compound  system  theory  remark  result
aqueous Ga-As scission with OH⁻ as the etching species (Ga(OH)2(H2O)-AsH2 cluster for GaAs)  1 further explicit water, etchant at 1 mol/L, hydrolysis  ωB97M-V/C-PCM//B3LYP-D4  this method missed its lab check; includes the metal's uptake of water; the metal may hold too few waters; with so few waters the separated reactants lie too high, so the etchant seems too reactive  Gibbs energy of the reactant complex relative to the separated reactants (25 °C) -98.8 kJ/mol; Gibbs energy of the first transition state relative to the separated reactants (Ga-O forms and Ga-As breaks, 25 °C) -12.3 kJ/mol; Gibbs energy of the intermediate relative to the separated reactants (with the bond broken and no new group other than water on the metal, 25 °C) -28.6 kJ/mol; Gibbs energy of the product complex relative to the separated reactants (25 °C) -79.9 kJ/mol
aqueous cleavage of the Si-O bond of SiF-O at a corner of the cage Si4O6, whose other corners bear H (a cluster model of SiO2) by acid hydrolysis with H3O⁺  explicit solvation by 3 further H2O, 1 mol dm⁻³ etchant, by an associative mechanism  LC-ωPBE-D3(BJ)/SMD//B3LYP-D4  this method missed its lab check; probably too high, as the hydronium must stay beside the bond  Gibbs energy of the reactant complex relative to the separated reactants (25 °C) 38.2 kJ/mol; Gibbs energy of the first transition state relative to the separated reactants (Si-O forms and H transfer, 25 °C) 61.3 kJ/mol; Gibbs energy of the first intermediate relative to the separated reactants (adduct, 25 °C) 51.2 kJ/mol; Gibbs energy of the second transition state relative to the separated reactants (Si-O forms and H transfer, 25 °C) 64.3 kJ/mol; Gibbs energy of the second intermediate relative to the separated reactants (adduct, 25 °C) 47.2 kJ/mol; Gibbs energy of the third transition state relative to the separated reactants (H transfer, 25 °C) 48.7 kJ/mol
wet-etch step in which aqueous HF2⁻ breaks the Si-Ge bond of Si(OSiH3)3-GeH3 (cluster model for SiGe with native oxide on top)  explicit solvation by 3 further H2O, 1 mol dm⁻³ etchant, by an associative mechanism  LC-ωPBE-D3(BJ)/SMD//B3LYP-D4  this method missed its lab check  Gibbs energy of the reactant complex relative to the separated reactants (25 °C) 38.6 kJ/mol; Gibbs energy of the first transition state relative to the separated reactants (Si-F forms, 25 °C) 54.1 kJ/mol; Gibbs energy of the first intermediate relative to the separated reactants (adduct, 25 °C) 40.8 kJ/mol; Gibbs energy of the second transition state relative to the separated reactants (Si-Ge breaks, 25 °C) 79.2 kJ/mol; Gibbs energy of the second intermediate relative to the separated reactants (with the bond broken and a new group on the center, 25 °C) 49.0 kJ/mol; Gibbs energy of the third transition state relative to the separated reactants (2 H transfers, 25 °C) 57.1 kJ/mol
aqueous-phase scission of the gallium–arsenic bond in GaCl2(H2O)-AsH2 (a molecular model for GaAs) by H3PO4  with 3 extra explicit water molecules and 1 M etchant, route where the new group first attaches to the metal  ωB97M-V/C-PCM//B3LYP-D4  this method missed its lab check; includes the metal's uptake of water; the metal may hold too few waters  Gibbs energy of the reactant complex relative to the separated reactants (25 °C) 6.7 kJ/mol; Gibbs energy of the first transition state relative to the separated reactants (Ga-O forms, 25 °C) 28.9 kJ/mol; Gibbs energy of the first intermediate relative to the separated reactants (with the bond whole and a new group other than water on the metal, 25 °C) -21.7 kJ/mol; Gibbs energy of the second transition state relative to the separated reactants (2 H transfers, 25 °C) 55.3 kJ/mol; Gibbs energy of the second intermediate relative to the separated reactants (with the bond whole and a new group other than water on the metal, 25 °C) 24.4 kJ/mol; Gibbs energy of the third transition state relative to the separated reactants (Ga-As breaks, 25 °C) 8.5 kJ/mol
aqueous cleavage of the Sn-O bond of Sn(OH)3-OIn(OH)2(H2O) (a cluster model of an oxide of In, Ga, Zn or Sn, such as IGZO or ITO) by HF2⁻  with 3 extra explicit water molecules and 1 M etchant, route where the new group first attaches to the metal  ωB97M-V/SMD//B3LYP-D4  this method missed its lab check; includes the metal's uptake of water; the metal may hold too few waters; forms with a further bridge, which can be much lower, were left out  Gibbs energy of the reactant complex relative to the separated reactants (25 °C) -68.4 kJ/mol; Gibbs energy of the first transition state relative to the separated reactants (Sn-F forms and H transfer, 25 °C) -59.7 kJ/mol; Gibbs energy of the first intermediate relative to the separated reactants (with the bond whole and a new group other than water on the metal, 25 °C) -111.3 kJ/mol; Gibbs energy of the second transition state relative to the separated reactants (Sn-F forms, 25 °C) -66.2 kJ/mol; Gibbs energy of the second intermediate relative to the separated reactants (with the bond whole and a new group other than water on the metal, 25 °C) -132.6 kJ/mol; Gibbs energy of the third transition state relative to the separated reactants (Sn-O breaks, 25 °C) -78.5 kJ/mol
neutral Si–O bond hydrolysis in Si(OSiH3)(OH)2–OSiH3 (SiO2 cluster model) in water  +3 explicit H2O, pure H2O, associative  LC-ωPBE-D3(BJ)/SMD//B3LYP-D4  this method missed its lab check  Gibbs energy of the reactant complex relative to the separated reactants (25 °C) 11.7 kJ/mol; Gibbs energy of the first intermediate relative to the separated reactants (adduct, 25 °C) 56.2 kJ/mol; Gibbs energy of the second intermediate relative to the separated reactants (adduct, 25 °C) 89.9 kJ/mol; Gibbs energy of the third intermediate relative to the separated reactants (adduct, 25 °C) 80.3 kJ/mol; Gibbs energy of the product complex relative to the separated reactants (25 °C) 26.9 kJ/mol
the aqueous cleavage of the Si-Si bond of Si(SiH3)2(OH)-SiH3 (a cluster model of silicon) by HF2⁻ with NH4⁺  3 further explicit waters, etchant at 1 mol/L, its parts already together, associative path  ωB97M-V/C-PCM//B3LYP-D4  this method missed its lab check  Gibbs energy of the reactant complex relative to the separated reactants (25 °C) 28.0 kJ/mol; Gibbs energy of the first transition state relative to the separated reactants (Si-F forms, 25 °C) 64.2 kJ/mol; Gibbs energy of the intermediate relative to the separated reactants (adduct, 25 °C) 41.1 kJ/mol; Gibbs energy of the second transition state relative to the separated reactants (Si-Si breaks and H transfer, 25 °C) 89.2 kJ/mol; Gibbs energy of the product complex relative to the separated reactants (25 °C) -67.8 kJ/mol
reaction of H3O⁺(aq) with the low-k SiOCH model cluster SiF3-CH3 that hydrolyzes the Si–C bond  explicit solvation by 3 further H2O, 1 mol dm⁻³ etchant, by an associative mechanism  ωB97M-V/C-PCM//B3LYP-D4  this method missed its lab check; probably too high, as the hydronium must stay beside the bond  Gibbs energy of the reactant complex relative to the separated reactants (25 °C) 42.5 kJ/mol; Gibbs energy of the first transition state relative to the separated reactants (Si-O forms and H transfer, 25 °C) 127.2 kJ/mol; Gibbs energy of the first intermediate relative to the separated reactants (adduct, 25 °C) 103.0 kJ/mol; Gibbs energy of the second transition state relative to the separated reactants (Si-O forms and H transfer, 25 °C) 145.9 kJ/mol; Gibbs energy of the second intermediate relative to the separated reactants (adduct, 25 °C) 115.4 kJ/mol; Gibbs energy of the third intermediate relative to the separated reactants (adduct, 25 °C) 79.3 kJ/mol